MACE-MPA-0 (machine-learned potential) run on V6Mo (space group R-3) finished: lowest q = 0 optical phonon frequency ν_opt (minus sign if imaginary) = 157.6 1/cm
SevenNet-0+D3(BJ) (machine-learned potential) run on In2NP (space group P3m1), ε_biax = +1.5% in the (0001) plane finished: lowest q = 0 optical phonon frequency ν_opt (minus sign if imaginary) = 26.85 1/cm
HSE06+D3(BJ) run on ordered Zr0.5Ti0.5Se2 (space group P2/m) finished: lowest q = 0 optical phonon frequency ν_opt (minus sign if imaginary) = 38.56 1/cm
PBEsol run on Al5Ge (space group Cmmm) finished: lowest q = 0 optical phonon frequency ν_opt (minus sign if imaginary) = 60.34 1/cm, electron-phonon interaction constant lambda = 0.761, electron mean free path λ (300 K) = 9.801 nm